Computed values

Formula & Symmetry & Functional & ε_s \\
\hline
trigonal MoAl2Sr3O9 & P-3m1 & r2SCAN & 25.4 \\
rhombohedral Ca6N2Se3 & R-3c & r2SCAN & 14.7 \\